DFT results

According to r2SCAN+U, InMoO4 (indium molybdenum oxide) (P21/c) has an EFG V_zz (In) of 6.62 ×10²¹ V/m², an EFG asymmetry parameter η at the In site of 0.72, an unsigned quadrupole coupling constant (QCC) of In of 124 MHz, a maximum indium nuclear quadrupole resonance (NQR) frequency of 19.7 MHz, an EFG V_zz (Mo) of 3.80 ×10²¹ V/m² and an EFG asymmetry parameter η at the Mo site of 0.22. At the r2SCAN+U level, Ba3V(BO3)3 (R-3) shows an average Bader charge of Ba of 1.62 e, an average Bader charge of V of 2.02 e, an average Bader charge of B of 2.39 e and an average Bader charge of O of -1.56 e. According to r2SCAN, Rb3LaAs2O6 (P-3m1) has an ab-plane hole mass of 1.9 m_0 and an effective mass of holes in the c direction of 1.9 m_0. According to r2SCAN, Hf6Ni16Ge7 (hafnium nickel germanide) (Fm-3m) has a computed energy gap of 0.00 eV. At the r2SCAN+rVV10 level, C20H16Cl2N4O8Pt (P-1) shows an elastic stiffness constant C44 of 12.0 GPa, an elastic stiffness constant C55 of 10.1 GPa, an elastic stiffness constant C66 of 15.2 GPa, an elastic stiffness constant C14 of -2.2 GPa, an elastic stiffness constant C15 of -1.7 GPa and an elastic stiffness constant C16 of 8.6 GPa. At the r2SCAN+rVV10 level, Te (tellurium) (P63mc) shows an energy above the convex hull of 82 meV atom⁻¹, a crystal binding energy relative to isolated atoms of 2.42 eV atom⁻¹, a theoretical density of 6.31 g/cm^3 and a formation energy with SOC of 0.084 eV atom⁻¹. When Te (P3121) is measured, the cohesive energy is 196.6 kJ/mol (sublimation enthalpy to atoms). When Te (amorphous) is measured, the formation enthalpy is 2.7 kcal/mol (298 K, amorphous precipitate). When Te (hexagonal-rhombohedral, metallic, P3121) is measured, the density is 6.24 g/cm³. According to r2SCAN, CrSi4P4 (P1) has a mean Bader atomic volume of chromium of 11.3 Å3, a mean Bader atomic volume of silicon of 12.0 Å3 and a mean Bader atomic volume of phosphorus of 23.7 Å3. According to r2SCAN, Na3UV2S6 (sodium uranium vanadium sulfide) (C2/m) has a valence band effective density of states N_v at room temperature of 2.4e+20 per cm³, a separation of the two highest valence bands in the VBM spin channel of 0.12 eV and an energy separation between the spin-up and spin-down valence-band maxima of 1.66 eV.